First-principles data

crystal	symmetry	case	theory	remark	result
zinc-blende GaP	-	Te_P–Si_Ga complex, most stable geometry for each charge state	HSE06	the pair may not be bound; not checked against measurements	change in charged-state formation energy at E_F = VBM, q = +2, hydrostatic ΔV/V = -1.5% 121 meV; change in charged-state formation energy at E_F = VBM, q = +2, hydrostatic ΔV/V = +1.5% -118 meV; change in defect formation energy at -2% biaxial strain in the (001) plane, most favorable orientation, charge state +2, Fermi level at the VBM 343 meV; change in defect formation energy at +2% biaxial strain in the (001) plane, most favorable orientation, charge state +2, Fermi level at the VBM 91 meV; E_form(ε = -1%) − E_form(ε = 0), uniaxial σ ∥ [110], q = +2, E_F = E_V, lowest-energy orientation 160 meV; E_form(ε = +1%) − E_form(ε = 0), uniaxial σ ∥ [110], q = +2, E_F = E_V, lowest-energy orientation 19 meV
α-Al2O3	R-3c	Cl on O's site next to a vacancy of Al, in its lowest form at each charge	HSE06	the spin is unsure; not checked against measurements	ΔE^f (q = 0, hydrostatic, ΔV/V_0 = -1.5%) 205 meV; ΔE^f (q = 0, hydrostatic, ΔV/V_0 = +1.5%) -216 meV; E_form(ε_biax = -2%) − E_form(ε_biax = 0), (001) plane, q = 0 431 meV; E_form(ε_biax = +2%) − E_form(ε_biax = 0), (001) plane, q = 0 -537 meV; formation energy at -1% strain under [100] uniaxial stress relative to the unstrained crystal, charge state 0, energetically most favourable orientation -24 meV; formation energy at +1% strain under [100] uniaxial stress relative to the unstrained crystal, charge state 0, energetically most favourable orientation -175 meV
HfO4Zr	Pc, No. 7	W_Hf–Si_Hf complex, atomically ordered alloy, global-minimum geometry for each charge state q	HSE06	the supercell may bias an open shell's anisotropy; not checked against measurements	ΔE^f (q = 0, hydrostatic, ΔV/V_0 = -1.5%) -22 meV; ΔE^f (q = 0, hydrostatic, ΔV/V_0 = +1.5%) -4 meV; change in defect formation energy at -1% strain under uniaxial stress along [100], charge state 0 57 meV; change in defect formation energy at +1% strain under uniaxial stress along [100], charge state 0 -79 meV
rhombohedral AlLaO3	-	Ti_Al, most stable geometry for each charge state	HSE06	rough, as the host's stress is far from linear; not checked against measurements	change in charged-state formation energy at E_F = VBM, q = +1, hydrostatic ΔV/V = -1.5% 105 meV; change in charged-state formation energy at E_F = VBM, q = +1, hydrostatic ΔV/V = +1.5% -99 meV; ΔE_form (-2% biaxial strain, (001) plane, q = +1, E_F at VBM) 245 meV; ΔE_form (+2% biaxial strain, (001) plane, q = +1, E_F at VBM) -116 meV; E_form(ε = -1%) − E_form(ε = 0), uniaxial σ ∥ [100], q = +1, E_F = E_V, lowest-energy orientation 100 meV; E_form(ε = +1%) − E_form(ε = 0), uniaxial σ ∥ [100], q = +1, E_F = E_V, lowest-energy orientation 7 meV
zinc-blende InP	F-43m	Ag on In's site, in its lowest form at each charge	HSE06	-	change in charged-state formation energy at E_F = VBM, q = -1, hydrostatic ΔV/V = -1.5% -33 meV; change in charged-state formation energy at E_F = VBM, q = -1, hydrostatic ΔV/V = +1.5% 29 meV; change in defect formation energy at -2% biaxial strain in the (001) plane, most favorable orientation, charge state -1, Fermi level at the VBM -192 meV; change in defect formation energy at +2% biaxial strain in the (001) plane, most favorable orientation, charge state -1, Fermi level at the VBM -199 meV; E_form(ε = -1%) − E_form(ε = 0), uniaxial σ ∥ [110], q = -1, E_F = E_V, lowest-energy orientation -108 meV; E_form(ε = +1%) − E_form(ε = 0), uniaxial σ ∥ [110], q = -1, E_F = E_V, lowest-energy orientation -46 meV
monoclinic HfO2	-	Cu_i–Zr_Hf complex, most stable geometry for each charge state	HSE06	the supercell may bias an open shell's anisotropy; not checked against measurements	change in charged-state formation energy at E_F = VBM, q = +2, hydrostatic ΔV/V = -1.5% 132 meV; change in charged-state formation energy at E_F = VBM, q = +2, hydrostatic ΔV/V = +1.5% -158 meV; ΔE_form (-2% biaxial strain, (001) plane, q = +2, E_F at VBM) 201 meV; ΔE_form (+2% biaxial strain, (001) plane, q = +2, E_F at VBM) -262 meV; change in defect formation energy at -1% strain under uniaxial stress along [100], charge state +2, Fermi level at the VBM 31 meV; change in defect formation energy at +1% strain under uniaxial stress along [100], charge state +2, Fermi level at the VBM -37 meV
ZB AsGa	-	Fe_Ga, most stable geometry for each charge state	HSE06	a doubtful electronic state	change in charged-state formation energy at E_F = VBM, q = -1, hydrostatic ΔV/V = -1.5% 7 meV; change in charged-state formation energy at E_F = VBM, q = -1, hydrostatic ΔV/V = +1.5% -8 meV; ΔE_form (-2% biaxial strain, (001) plane, q = -1, E_F at VBM) -102 meV; ΔE_form (+2% biaxial strain, (001) plane, q = -1, E_F at VBM) -170 meV; change in defect formation energy at -1% strain under uniaxial stress along [110], charge state -1, Fermi level at the VBM -63 meV; change in defect formation energy at +1% strain under uniaxial stress along [110], charge state -1, Fermi level at the VBM -33 meV
low quartz (O2Si)	-	Cu_i–C_O complex, most stable geometry for each charge state	HSE06	the supercell may bias an open shell's anisotropy; not checked against measurements	ΔE^f (q = 0, hydrostatic, ΔV/V_0 = -1.5%) 83 meV; ΔE^f (q = 0, hydrostatic, ΔV/V_0 = +1.5%) -78 meV; E_form(ε_biax = -2%) − E_form(ε_biax = 0), (001) plane, q = 0 229 meV; E_form(ε_biax = +2%) − E_form(ε_biax = 0), (001) plane, q = 0 -196 meV; formation energy at -1% strain under [100] uniaxial stress relative to the unstrained crystal, charge state 0, energetically most favourable orientation 42 meV; formation energy at +1% strain under [100] uniaxial stress relative to the unstrained crystal, charge state 0, energetically most favourable orientation -67 meV